delta′-niobium nitride in P6<sub>3</sub>/mmc by rev-vdW-DF2 -> nearest-neighbour Nb-Nb distance 2.974 angstrom, nearest-neighbour N-N distance 2.779 angstrom, d<sub>min</sub>(N-Nb) 2.209 angstrom
monoclinic hafnium oxide in P2<sub>1</sub>/c, Co<sub>Hf</sub> defect, charge -2, spin 3/2, about C1 symmetry, nucleus: O with 3 Hf at 2.10 to 2.19 Å and 1 Co at 2.22 Å, 2.22 Å from the atom with the most spin by r²SCAN on HSE06 geometries (remark: in a test radical the isotropic part was over 25% off the all-electron value) -> a<sub>iso</sub>(¹⁷O) -10.9 MHz, b(¹⁷O) in A∥ = a + 2b -2.34 MHz
LiSn in P2/m, r2SCAN structure, axes b < a < c by r²SCAN+SOC + Boltzmann transport with a constant mean free path (remark: the same calculation in r2SCAN missed its lab check; so anisotropic that a polycrystal's value can lie far from the mean) -> apparent carrier concentration from the magnitude of the mean Hall coefficient at 295 K 7.06 ×10²² cm⁻³, Hall-effect mobility at 295 K per nm of carrier mean free path 0.628 cm²/(V s)
initially bare Al(110), after adsorbing 2.2 H per nm², 0.90 nm² cell by r²SCAN+rVV10 (remark: from a provisional projection) -> H-Al ICOHP (avg.), added H attached to 1 Al -5.40 eV, ICOBI-derived mean bond order of H–Al bonds formed by added H having 1 Al in the first coordination shell 0.85
tmeda adsorbed on Ni(111), tmeda: tetramethylethylenediamine by rev-vdW-DF2 -> d<sub>min</sub>(N–Ni), adsorbate N to surface Ni 2.17 angstrom, d<sub>max</sub>(C-N) within the adsorbate 1.50 angstrom, C–C bond distance in the adsorbate 1.53 angstrom
gas-phase formation of the bare Ir⁺ ion via e⁻ + Ir(CO) → Ir⁺ + CO + 2e⁻ by PBE0-D3(BJ)//ωB97X-D3(BJ) (remark: not checked against measurements; a ground state's spin is unsure) -> 0 K thermochemical threshold energy 11.68 eV
SnCl<sub>2</sub>I⁺ → I⁺ + SnCl<sub>2</sub> in the gas phase by ωB97M-V//ωB97X-D3(BJ) (remark: not checked against measurements) -> dissociation energy (T = 0 K) 2.71 eV
Si<sub>0.5</sub>Ge<sub>0.5</sub>(100)(2×1) with one H per dimer atom, etch step (*Ge)(*GeH)(*Si)SiH + H2O(g) → (*Ge)(*GeH)(*Si)Si(OH) + H2(g) (H2O replacing H), initial bond lengths at one Si site: Si–H 1.49 Å, Si–Si 2.36 Å, Si–Ge 2.40 and 2.45 Å, cell area 1.22 nm² by ωB97M-V//r²SCAN+rVV10 (remark: r2SCAN+rVV10 missed its lab check on barriers; one random arrangement of the alloy) -> intrinsic activation energy (relative to the adsorbed reactant) 1.79 eV, transition state energy with respect to the separated reactants 1.52 eV, reverse barrier from the adsorbed products 2.17 eV, highest overall barrier between any state and a later state, with the desorption step counted 1.79 eV
rutile (titanium dioxide), Cu<sub>Ti</sub> defect, charge 0, spin 3/2, about C1 symmetry, nucleus: O with 2 Ti at 1.88 to 1.93 Å and 1 Cu at 1.99 Å, 1.99 Å from the atom with the most spin, mean of 3 alike by hybrid DFT (HSE06) (remark: a lower, rearranged state exists) -> a<sub>iso</sub>(¹⁷O) -17.7 MHz, b(¹⁷O) in A∥ = a + 2b -8.29 MHz, ¹⁷O quadrupole coupling constant -3.86 MHz, asymmetry parameter η 0.72, atomic spin population (Voronoi partitioning) 0.147 electrons, s-projected spin magnetization within the atom's PAW sphere 0.007 electrons
β-Ga2O3 (C2/m) with Hf on 4.17% of the Ga sites (1.6×10²¹ cm⁻³), periodic array of neutral dopants, site beside 6 O, at the undoped r2SCAN lattice, site symmetry m, no spin-orbit coupling by TASK on r²SCAN geometries (remark: the same calculation in HSE06 missed its lab check) -> Fermi energy E<sub>F</sub> above the valence-band maximum (VBM) 5.382 eV, doping-induced increase in optical bandgap 1.339 eV, electron effective mass from the plasma frequency 0.497 m_e, ω<sub>p</sub> (unscreened) 2.10 eV
Al<sub>4</sub>CoLa in Pmma, r²SCAN geometry, b < c < a setting by DFT (r2SCAN) -> ⟨v<sub>F</sub>⟩ 3.76 ×10⁵ m/s
Mo(110) surface with a 1/2 ML (2×1) oxygen overlayer in threefold sites, C atom (bonded to 3 H and Ga, and to Mo of the surface) of intact adsorbed GaMe3, adsorption density 0.89 nm⁻² by PBEsol ΔSCF on r²SCAN+rVV10 geometries (remark: not checked against measurements; at best metastable, as a reacted form is lower) -> C 1s core-electron binding energy shift (ΔCEBE) from C attached to 3 H and one Ga in gaseous Me3Ga, with the substrate's pre-adsorption work function φ added -1.09 eV